Computed values

CaAuZn3, film with its surfaces parallel to the (100) planes, approximately 8 Å thick
functional: HSE06
E_vac − E_F: 3.6 eV

Ti4RhAg, (110) film, about 8 Å thick
functional: r²SCAN
remark: doubtful: the cells may be in different spin or electronic states, so their differences needn't come from the stated change
E_vac − E_F: 4.1 eV

HfPd6Zn5 (Cmmm), (010) surface, 18.1 Å film
functional: r2SCAN+SOC
E_vac − E_F: 4.4 eV

SrLaCu2As2(11-20) (P-3m1), film 4.2 angstroms in thickness
functional: PBEsol
E_vac − E_F: 3.1 eV

ordered Pt3Ge1.5Si0.5(010) (Amm2), film 5.2 angstroms in thickness
functional: BEEF-vdW
E_vac − E_F: 5.2 eV

TaPt2, film with its surfaces parallel to the (001) planes, approximately 10 Å thick, with Pd on the outermost Pt sites
functional: PBEsol
E_vac − E_F: 4.9 eV

Pd5SnTe2 (I4/mmm), 2D form, 1-layer slab
functional: HSE06+D3(BJ)
remark: doubtful
E_vac − E_F: 4.6 eV

Hf2ZrC2N(10-10) (P-3m1), film 11.3 angstroms in thickness
functional: PBEsol
E_vac − E_F: 4.3 eV

Ba2CoN2(001) (I4/mmm), film 19.0 angstroms in thickness
functional: LDA
E_vac − E_F: 1.6 eV

GdOs2(10-10) (P63/mmc), film 13.7 angstroms in thickness
functional: PBEsol
E_vac − E_F: 3.1 eV

Ta5Cu4Ge4(101) (I4/m), film 3.4 angstroms in thickness
functional: HSE06
E_vac − E_F: 4.3 eV

La2AsTe(11-20) (R-3m), film 11.0 angstroms in thickness
functional: HSE12
E_vac − E_F: 2.6 eV